Calculated properties

| Compound | Case | Method | Remark | In 3d core-level binding energy shift relative to the In average in the defect-free film [eV] |
|---|---|---|---|---|
| InGaZnO$_{4}$ (amorphous, low density, 4.75 g/cm³) | In atom (with a share of the trapped electrons; neighbours O at 2.07, 2.15, 2.19 and 2.30 Å; nearest metal In at 2.96 Å; 1.95 Å from the defect) at an O vacancy (charge 0; the missing O was bonded to 3 In; nearest metals In at 1.9 Å, In at 2.0 Å, In at 3.0 Å, Zn at 3.3 Å and In at 3.6 Å) | HSE06 ΔSCF on r²SCAN geometries | not checked against measurements; a learned potential made the glass | -0.73 |